Zn₂GaSc₃O₈ in R3̄m by WC => volume 11.5 Å³ per atom
C₃Si₅ in Amm2 by MACE-MPA-0 (machine-learned potential) => volume 12.6 Å³ per atom